Computed values

ScCo3C (scandium cobalt carbide) [Pm-3m, no. 221]; r²SCAN; net spin moment 0.6 μB per atom